Calculated properties

crystal, space group, system, theory, result
F5MgSb, "Immm, orthorhombic", -, r2SCANh, computed smallest valence-to-conduction band gap at the same k-point 4.257 eV
HfMoS6Sn, "P3m1, trigonal", under an applied pressure of 6 GPa, r2SCAN+rVV10, density of states within about 0.2 eV of the Fermi energy 0.181 states/eV per atom
GaS2Sc4Se, "P2/m, monoclinic", -, WC, density of states within about 0.2 eV of the Fermi energy 0.428 states/eV per atom
C3N3Ta2W4, "P3m1, trigonal", -, hybrid DFT (HSE06), enthalpy of formation -0.42 eV/atom